First-principles data

LAK gives WTaIrPt (Pmm2) (at 12 GPa) a calculated energy band gap of 0.00 eV. AM05 predicts that ordered W0.5Mo0.5N (Imm2) (+1.6% biaxial strain in the (010) plane) has a density of electronic states g(E) within roughly 0.2 eV on either side of the Fermi level of 0.425 states/eV per atom. PBE predicts that NiCu2Be (P4/mmm) has a volume per atom of 10.6 A^3/atom. MACE-MPA-0 (machine-learned potential) predicts that SrAg4CaO4 (C2) has a volume per atom of 18.4 A^3/atom.